Calculated properties

When HfAg$_2$Cs$_2$Se$_2$S$_2$ (C2, #5) is calculated with rSCAN, the hole effective mass (harmonic mean over directions) is 0.869 mₑ. When Zn2SnGeN4 (Pc) is calculated with DFT-PBEsol, the hole effective mass (harmonic mean over directions) is 0.322 mₑ, the arithmetic mean of the Voigt and Reuss shear moduli is 80.08 GPa, the E$_{Hill}$ is 206.3 GPa, the maximum zone-centre phonon frequency ω$_{max}$ of the modelled cell is 709.1 1/cm, the mixing energy relative to ZnGeN$_2$ and ZnSnN$_2$ in the Pna21 structure is 4.104 meV per atom and the Poisson's ratio (Hill) is 0.288. When K$_2$RbFrOI$_2$ (I4mm, #107) is calculated with DFT-r2SCAN (remark: doubtful), the hole effective mass (harmonic mean over directions) is 2.114 mₑ. When Al$_2$Cd$_2$CaSe$_6$ (P1, #1) is calculated with DFT-r2SCAN, the hole effective mass (harmonic mean over directions) is 1.270 mₑ. We ran DFT (LDA) on AgCuZnSiTeSe3 (P1) and found that its hole effective mass (harmonic mean over directions) is 0.217 mₑ and its mixing energy relative to AgCuZnSiSe$_4$ and AgCuZnSiTe$_4$ in the I$\bar{4}$ structure is 11.24 meV per atom. We ran DFT-r2SCAN on MgSrSF$_2$ (P4mm, #99) (remark: doubtful) and found that its hole effective mass (harmonic mean over directions) is 0.891 mₑ. When BaSO4 (I41/amd) is calculated with EV93 (remark: doubtful), the hole effective mass (harmonic mean over directions) is 5.868 mₑ. When AgRbSe (P4/nmm, #129) is calculated with DFT-r2SCAN (remark: doubtful), the hole effective mass (harmonic mean over directions) is 0.818 mₑ.